First-principles data

formula & case & method & remark & minimum bond distance r$_{min}$(Ni–Al) [angstrom] & largest bonded Ni–Al distance [angstrom] & minimum Ni–Ni bond length [angstrom] & longest Ni-Ni bond distance [angstrom] & interatomic distance of the Ni-C bond (substrate to adsorbate) [angstrom] \\
\hline
bare NiAl (110) substrate & surface Ni atom (bonded to 6 Al and 3 Ni, and to C of the adsorbate; 0.1 Å below the adsorbate-free surface's top heavy atom; one of 2 alike) beside reacted CF (split into C (on Al and Ni) and F (on Al)), surface coverage 1.08 nm⁻² & r²SCAN+rVV10 & other products may be lower & 2.34 & 2.74 & 2.58 & 2.84 & 1.80 \\